GW (G0W0@PBE) predicts that YCu2GaO4 (space group P-3m1) (on the lattice of ScCu2GaO4) has a calculated minimum vertical band gap of 2.897 eV. GGA-PBEsol gives RhPtAl2 (space group P4/mmm) (-0.75% biaxial strain in the (001) plane) a N(E) within ~0.2 eV of EF of 0.424 states/eV per atom, an avg. Fermi velocity vF of 5.588 10⁵ m/s, an E(ε) − E(0) of 1.724 meV/atom and an average in-plane normal stress (+ tensile, − compressive) of -2.640 GPa.